First-principles data

We ran RPBE + dilute-defect thermodynamics on a gold-site vacancy in AuAl2 (purple plague) [No. 225] (remark: the same calculation in r2SCAN missed its lab check on diffusion in compounds) and found that its E_f^eff (300 °C, stoichiometric) is 1.83 eV, its Arrhenius formation energy at 300 °C in Al-rich material (0.2 at.% excess Al) is 1.05 eV and its Arrhenius formation energy at 300 °C in Au-rich material (0.2 at.% excess Au) is 2.61 eV.

We ran r2SCAN + dilute-defect thermodynamics on a molybdenum-site vacancy in Al8Mo3 [No. 12] (Cs site of multiplicity 4, unit-cell angle beta of 101 degrees) (remark: this method missed its lab check on diffusion in compounds; uses lower magnetic states in which it wasn't relaxed) and found that its E_f^eff (300 °C, stoichiometric) is 2.22 eV, its Arrhenius formation energy at 300 °C in Al-rich material (0.2 at.% excess Al) is 0.67 eV and its Arrhenius formation energy at 300 °C in Mo-rich material (0.2 at.% excess Mo) is 3.60 eV.

When Ca on Si's site in CaSi2 [R-3m] (site of multiplicity 6 and symmetry 3m, lowest such form found) is calculated with r2SCAN + dilute-defect thermodynamics (remark: not checked against measurements), the E_f^eff (300 °C, stoichiometric) is 4.06 eV, the Arrhenius formation energy at 300 °C in Ca-rich material (0.2 at.% excess Ca) is 1.10 eV and the Arrhenius formation energy at 300 °C in Si-rich material (0.2 at.% excess Si) is 5.54 eV.

We ran r2SCAN + dilute-defect thermodynamics on the palladium self-interstitial in PdSi (palladium monosilicide) [No. 62] (most favourable hollow-site position identified, excluding dumbbell configurations) (remark: not checked against measurements) and found that its E_f^eff (300 °C, stoichiometric) is 2.09 eV, its Arrhenius formation energy at 300 °C in Pd-rich material (0.2 at.% excess Pd) is 1.28 eV and its Arrhenius formation energy at 300 °C in Si-rich material (0.2 at.% excess Si) is 2.83 eV.

We ran RPBE + dilute-defect thermodynamics on an aluminum-site vacancy in PtAl2 (platinum dialuminide) [No. 225] (remark: the same calculation in r2SCAN missed its lab check on diffusion in compounds) and found that its E_f^eff (300 °C, stoichiometric) is 1.79 eV, its Arrhenius formation energy at 300 °C in Al-rich material (0.2 at.% excess Al) is 2.18 eV and its Arrhenius formation energy at 300 °C in Pt-rich material (0.2 at.% excess Pt) is 1.51 eV.

When interstitial Re in Re2Al [I4/mmm] (in an open site, not as a dumbbell, lowest such form found) is calculated with r2SCAN + dilute-defect thermodynamics (remark: not checked against measurements), the E_f^eff (300 °C, stoichiometric) is 8.19 eV, the Arrhenius formation energy at 300 °C in Al-rich material (0.2 at.% excess Al) is 8.65 eV and the Arrhenius formation energy at 300 °C in Re-rich material (0.2 at.% excess Re) is 7.73 eV.

We ran r2SCAN + dilute-defect thermodynamics on a rhenium-on-aluminum antisite defect in Al6Re [No. 63] (Wyckoff multiplicity 8, site symmetry ..m) (remark: not checked against measurements) and found that its E_f^eff (300 °C, stoichiometric) is 3.08 eV, its Arrhenius formation energy at 300 °C in Al-rich material (0.2 at.% excess Al) is 4.33 eV and its Arrhenius formation energy at 300 °C in Re-rich material (0.2 at.% excess Re) is 1.14 eV.

We ran PBEsol + dilute-defect thermodynamics on Sc substituting for Al and paired with an Al self-interstitial in Al3Sc (scandium trialuminide) [No. 221] (lowest-energy configuration found) (remark: not checked against measurements) and found that its E_f^eff (300 °C, stoichiometric) is 4.28 eV, its Arrhenius formation energy at 300 °C in Al-rich material (0.2 at.% excess Al) is 5.56 eV and its Arrhenius formation energy at 300 °C in Sc-rich material (0.2 at.% excess Sc) is 3.04 eV.

We ran r2SCAN + dilute-defect thermodynamics on a ruthenium-on-silicon antisite defect in Ru2Si [No. 62] (remark: not checked against measurements) and found that its E_f^eff (300 °C, stoichiometric) is 1.06 eV, its Arrhenius formation energy at 300 °C in Ru-rich material (0.2 at.% excess Ru) is 0.00 eV and its Arrhenius formation energy at 300 °C in Si-rich material (0.2 at.% excess Si) is 2.13 eV.

When a copper-site vacancy in CuAl2 (copper dialuminide) [No. 140] is calculated with r2SCAN + dilute-defect thermodynamics (remark: this method missed its lab check on diffusion in compounds), the E_f^eff (300 °C, stoichiometric) is 0.84 eV, the Arrhenius formation energy at 300 °C in Al-rich material (0.2 at.% excess Al) is 0.39 eV and the Arrhenius formation energy at 300 °C in Cu-rich material (0.2 at.% excess Cu) is 1.30 eV.

When an aluminum-site vacancy in Al3Ti (titanium trialuminide) [No. 139] (TiAl3 prototype (D022), site multiplicity 2, site point group 4/mmm) is calculated with RPBE + dilute-defect thermodynamics (remark: the same calculation in r2SCAN missed its lab check on diffusion in compounds), the E_f^eff (300 °C, stoichiometric) is 2.11 eV, the Arrhenius formation energy at 300 °C in Al-rich material (0.2 at.% excess Al) is 2.42 eV and the Arrhenius formation energy at 300 °C in Ti-rich material (0.2 at.% excess Ti) is 1.81 eV.

When interstitial Al in PtAl [P213] (in an open site, not as a dumbbell, lowest such form found) is calculated with RPBE + dilute-defect thermodynamics (remark: not checked against measurements), the E_f^eff (300 °C, stoichiometric) is 4.71 eV, the Arrhenius formation energy at 300 °C in Al-rich material (0.2 at.% excess Al) is 3.62 eV and the Arrhenius formation energy at 300 °C in Pt-rich material (0.2 at.% excess Pt) is 5.41 eV.

We ran r2SCAN + dilute-defect thermodynamics on Ni vacancy in NiSi2 [Fm-3m] (remark: this method missed its lab check on diffusion in compounds; which defect holds an off-stoichiometry is unsure) and found that its E_f^eff (300 °C, stoichiometric) is 0.61 eV, its Arrhenius formation energy at 300 °C in Ni-rich material (0.2 at.% excess Ni) is 1.51 eV and its Arrhenius formation energy at 300 °C in Si-rich material (0.2 at.% excess Si) is 0.02 eV.

We ran PBEsol + dilute-defect thermodynamics on Al on Cu's site paired with interstitial Cu in Cu3Al [Pmmn] (lowest such form found, with the a axis shorter than b) (remark: not checked against measurements) and found that its E_f^eff (300 °C, stoichiometric) is 3.44 eV, its Arrhenius formation energy at 300 °C in Al-rich material (0.2 at.% excess Al) is 3.15 eV and its Arrhenius formation energy at 300 °C in Cu-rich material (0.2 at.% excess Cu) is 3.72 eV.

We ran PBEsol + dilute-defect thermodynamics on a silicon-site vacancy in RhSi (rhodium silicide) [No. 62] (remark: the same calculation in r2SCAN missed its lab check on diffusion in compounds) and found that its E_f^eff (300 °C, stoichiometric) is 2.22 eV, its Arrhenius formation energy at 300 °C in Rh-rich material (0.2 at.% excess Rh) is 0.71 eV and its Arrhenius formation energy at 300 °C in Si-rich material (0.2 at.% excess Si) is 3.72 eV.

When a silicon-on-molybdenum antisite defect in Mo5Si3 (pentamolybdenum trisilicide) [No. 140] (site of multiplicity 16 and site symmetry m..) is calculated with r2SCAN + dilute-defect thermodynamics (remark: not checked against measurements), the E_f^eff (300 °C, stoichiometric) is 2.47 eV, the Arrhenius formation energy at 300 °C in Mo-rich material (0.2 at.% excess Mo) is 3.60 eV and the Arrhenius formation energy at 300 °C in Si-rich material (0.2 at.% excess Si) is 0.77 eV.

When the silicon self-interstitial in TiSi (titanium monosilicide) [No. 62] (most favourable hollow-site position identified, excluding dumbbell configurations) is calculated with r2SCAN + dilute-defect thermodynamics (remark: not checked against measurements; uses lower magnetic states in which it wasn't relaxed), the E_f^eff (300 °C, stoichiometric) is 4.38 eV, the Arrhenius formation energy at 300 °C in Si-rich material (0.2 at.% excess Si) is 2.53 eV and the Arrhenius formation energy at 300 °C in Ti-rich material (0.2 at.% excess Ti) is 6.06 eV.

When Hf substituting for Si and paired with an Si self-interstitial in HfSi (hafnium monosilicide) [No. 62] (lowest-energy configuration found) is calculated with r2SCAN + dilute-defect thermodynamics (remark: not checked against measurements), the E_f^eff (300 °C, stoichiometric) is 8.04 eV, the Arrhenius formation energy at 300 °C in Hf-rich material (0.2 at.% excess Hf) is 5.78 eV and the Arrhenius formation energy at 300 °C in Si-rich material (0.2 at.% excess Si) is 9.76 eV.

We ran RPBE + dilute-defect thermodynamics on the aluminum self-interstitial in Al3Hf [No. 139] (aluminum split-interstitial pair centered on an aluminum lattice site, approx. ⟨001⟩-oriented, Strukturbericht D0_22) (remark: not checked against measurements) and found that its E_f^eff (300 °C, stoichiometric) is 0.98 eV, its Arrhenius formation energy at 300 °C in Al-rich material (0.2 at.% excess Al) is 0.49 eV and its Arrhenius formation energy at 300 °C in Hf-rich material (0.2 at.% excess Hf) is 1.22 eV.

We ran PBEsol + dilute-defect thermodynamics on Cu on Al's site in Cu2Al3 [P-3m1] (site of multiplicity 1 and symmetry -3m.) (remark: not checked against measurements) and found that its E_f^eff (300 °C, stoichiometric) is 0.20 eV, its Arrhenius formation energy at 300 °C in Al-rich material (0.2 at.% excess Al) is 0.25 eV and its Arrhenius formation energy at 300 °C in Cu-rich material (0.2 at.% excess Cu) is 0.15 eV.

When the aluminum self-interstitial in Al3Li [No. 221] (two Al atoms sharing one Al site, pair axis roughly ∥ ⟨001⟩) is calculated with RPBE + dilute-defect thermodynamics (remark: not checked against measurements), the E_f^eff (300 °C, stoichiometric) is 2.26 eV, the Arrhenius formation energy at 300 °C in Al-rich material (0.2 at.% excess Al) is 2.24 eV and the Arrhenius formation energy at 300 °C in Li-rich material (0.2 at.% excess Li) is 2.27 eV.

We ran r2SCAN + dilute-defect thermodynamics on Lu vacancy in Al2Lu [Fd-3m] (remark: this method missed its lab check on diffusion in compounds) and found that its E_f^eff (300 °C, stoichiometric) is 1.91 eV, its Arrhenius formation energy at 300 °C in Al-rich material (0.2 at.% excess Al) is 0.77 eV and its Arrhenius formation energy at 300 °C in Lu-rich material (0.2 at.% excess Lu) is 3.05 eV.

We ran PBEsol + dilute-defect thermodynamics on interstitial Ti in TiSi2 [Fddd] (Ti-Si dumbbell on Si's site, lowest such form found, with a the shortest axis and c the longest) (remark: not checked against measurements) and found that its E_f^eff (300 °C, stoichiometric) is 4.09 eV, its Arrhenius formation energy at 300 °C in Si-rich material (0.2 at.% excess Si) is 5.97 eV and its Arrhenius formation energy at 300 °C in Ti-rich material (0.2 at.% excess Ti) is 2.40 eV.

We ran RPBE + dilute-defect thermodynamics on the zirconium self-interstitial in Zr2Si (dizirconium silicide) [No. 140] (most favourable hollow-site position identified, excluding dumbbell configurations) (remark: not checked against measurements) and found that its E_f^eff (300 °C, stoichiometric) is 6.03 eV, its Arrhenius formation energy at 300 °C in Si-rich material (0.2 at.% excess Si) is 6.80 eV and its Arrhenius formation energy at 300 °C in Zr-rich material (0.2 at.% excess Zr) is 4.97 eV.